First-principles data

O vacancy near the amorphous Y2O3/amorphous SiO2 interface, 5.6 Å into the amorphous SiO2 from interface 1, at a site bonded to 2 Si by HSE06 hybrid DFT (remark: one site in one model) → net spin moment (charge state +2) 0.00 μB, shortest distance across the vacancy, Si-Si (charge state +2) 3.20 Å
amorphous oxide with a metal composition of In:Ga:Zn = 10:1:1, O atom (bonded to 3 In and 1 Ga; 2.95 Å from the defect) at an O vacancy (charge +2; the missing O was bonded to 3 In and 1 Ga; nearest metals Ga at 2.2 Å, In at 2.3 Å, In at 2.8 Å and Ga at 3.9 Å) by HSE06 on r2SCAN geometries (remark: such values missed their lab check; a learned potential made the glass; includes a lasting rearrangement of the glass) → quadrupole coupling C_Q of ¹⁷O -2.14 MHz